r2SCAN+rVV10 predicts that the reaction [C4H9O3P]H* + MoCl5 → [C4H9O3P]MoCl4* + HCl at a full inhibitor layer of butylphosphonic acid (bound by BuPO3H2 + OH* → PC4H10O3* + H2O; 3.3 per nm²), less one molecule per cell, on amorphous HfO2 with 6.7 OH/nm² (lateral cell area: 1.19 nm²) (remark: not checked against measurements; one patch of a glass that a learned potential made) has a reaction energy including product desorption, relative to the separated reactants of -0.12 eV. RPBE//rev-vdW-DF2 predicts that SiBr2Cl2* decomposition to SiBrCl2* + Br* on the Si termination of C49-TiSi2(021) in the a < c < b cell setting (remark: not checked against measurements) has a ΔE_rxn (species adsorbed separately) of -0.78 eV. rev-vdW-DF2//r2SCAN+rVV10 gives the reaction H(g) + SiH3* → SiH2* + H2(g) (abstraction by a radical) at a surface Si atom on 4H-SiC(11-20) with all other sites capped by H (H adsorbed on a neighbouring C atom, 1.07 nm² slab cell) (remark: not checked against measurements) an E_rxn (separated products vs. separated reactants) of -0.96 eV. optB88-vdW//rev-vdW-DF2 predicts that CH3CHCH(ads) → CH3CHC(ads) + H(ads) on CoAl(110) with mixed Al/Co termination (remark: not checked against measurements) has a ΔE_rxn (species adsorbed separately) of -0.43 eV. ωB97M-V//r2SCAN+rVV10 gives the reaction [C7H18NO2Si]* + Ru(tmm)(CO)3 → [C7H18NO2Si]Ru(tmm)(CO)2* + CO (Ru(tmm)(CO)3 = tricarbonyl(trimethylenemethane)ruthenium) at a full inhibitor layer of (3-aminopropyl)triethoxysilane (bound by APTES + H* → SiC7H18NO2* + C2H6O; 1.4 per nm²), less one molecule per cell, on amorphous SiO2 with 4.1 OH/nm² (lateral cell area: 1.45 nm²) (remark: not checked against measurements; one patch of a glass that a learned potential made; the slab has a lower form) an energy of the adsorbed products relative to the separated reactants of 0.12 eV and a reaction energy including product desorption, relative to the separated reactants of 0.39 eV. RPBE//rev-vdW-DF2 predicts that the reaction SiCl(CH3)3* → Si(CH3)3* + Cl* on Mo(110) (remark: not checked against measurements) has a ΔE_rxn (species adsorbed separately) of -1.03 eV. rev-vdW-DF2 predicts that the reaction Pt(MeCp)(CH3)2* → Pt(MeCp)(CH3)* + CH3* on Si-terminated PtSi(011) (axes b < a < c) (remark: this method puts whole depositions too far uphill) has a ΔE_rxn (species adsorbed separately) of -1.16 eV. RPBE//rev-vdW-DF2 predicts that the reaction CH3CH(CH)OH* → CH3CH(C)OH* + H* on Co(0001) (remark: not checked against measurements) has a ΔE_rxn (species adsorbed separately) of -0.46 eV. RPBE//rev-vdW-DF2 predicts that the decomposition of adsorbed cyclo[CH2CH2CH2CHCH] to adsorbed cyclo[CH2CH2CHCHCH] and adsorbed H on Si-terminated tetragonal MoSi2(112) (remark: not checked against measurements; the surface itself rearranges) has a ΔE_rxn (species adsorbed separately) of 0.00 eV. rev-vdW-DF2 gives the reaction Ru(dmbd)(CO)3* + O* → Ru(CO)3* + CH3C(CH2)C(CH2)(CH3)O* on Ru(0001) (dmbd: 2,3-dimethylbutadiene) (remark: this method puts whole depositions too far uphill; a ligand is bound by another atom than usual) a ΔE_rxn (species adsorbed separately) of 0.79 eV. r2SCAN+rVV10//rev-vdW-DF2 predicts that the transfer of one bromine atom from adsorbed MoOBr4 to the Mo/N-terminated β-Mo2N(001) surface to leave adsorbed MoOBr3 (remark: this method puts whole depositions too far uphill) has a ΔE_rxn (species adsorbed separately) of -1.19 eV. r2SCAN+rVV10//rev-vdW-DF2 gives the Ir(CO)2* fragmentation step giving Ir(CO)* + CO* on an IrAl(110) slab with an Al/Ir mixed termination (remark: this method puts whole depositions too far uphill) a ΔE_rxn (species adsorbed separately) of 0.00 eV. r2SCAN+rVV10//rev-vdW-DF2 gives the reaction CH3CH2CH2* → CH3CHCH2* + H* on Ni/Si-terminated NiSi(010) (axes b < a < c) (remark: not checked against measurements) a ΔE_rxn (species adsorbed separately) of -0.62 eV. RPBE//rev-vdW-DF2 predicts that the elementary step Ir(CO)2* + * → Ir(CO)* + CO* on Ir(111) (remark: this method puts whole depositions too far uphill) has a ΔE_rxn (species adsorbed separately) of 0.04 eV. rev-vdW-DF2 predicts that the dissociation of adsorbed Cu(C2H5) into adsorbed Cu(C2H4) and H on Cu(111) (remark: this method puts whole depositions too far uphill) has a ΔE_rxn (species adsorbed separately) of -0.14 eV. r2SCAN+rVV10 gives the reaction BH2* → BH* + H* (decomposition of an adsorbed fragment; the group's H moves to a surface Si atom that is three or more bonds from its site, and its B atom bonds to a surface Si atom that is two bonds from its site) at the two atoms of one dimer (Si-BH2 and Si-H) on otherwise clean Si(001)-2×1 under −3.0% in-plane strain (2.22 nm² slab cell) (remark: not checked against measurements; a state with two lone dangling bonds may have a lower, spin-polarized form; the surface rearranged as it relaxed) a ΔE_rxn of -0.48 eV.